Calculated properties

Formula	Space group	System	Method	Remark	Result
GaBO2S	Ima2, No. 46	(010) surface plane, 18.0 Å thick film	HSE06@PBE	-	IP 6.96 eV
NaLiCrO4	Cmcm, No. 63	-	PET-OMAD-S (machine-learned potential)	doubtful: the cell and its end members may not have kept one structure	energy relative to the composition-weighted average of Na2CrO4 and Li2CrO4 in their Cmcm forms -0.222 meV per atom
Mo3ReS7Te	P3m1	neutral S vacancy (site 5 of 7), 36-atom cell, from the pure elements	PET-MAD-S 1.6 (machine-learned potential)	doubtful: it includes the strain energy of another functional's geometry	E_form 2.69 eV
rock-salt sodium fluoride	-	(001) surface plane, 11.3 Å thick film	DFT (PBE)	-	IP 6.79 eV
Ba2Mg4PbSb3	P-4m2, No. 115	-	DFT (PBEsol)	-	ΔHf -0.57 eV/atom
HfAl3	C2/m	neutral Al-on-Hf antisite, 32-atom cell	DFT (PBEsol)	-	density of states within about 0.4 eV of the Fermi energy 0.314 states/eV per atom
1T-TiSe2	P-3m1	-	DFT-LDA	doubtful: it includes the strain energy of another functional's geometry	ΔHf -1.15 eV/atom
Ti2N2FBr	-	neutral Ti-site vacancy (4-fold site) in a sheet, 24-site supercell	DFT (PBEsol)	-	out-of-plane distance between the outermost atoms 5.257 Å; average outward breathing displacement of the defect's nearest neighbours 0.090 Å; maximum host-atom displacement Δr_max 0.992 Å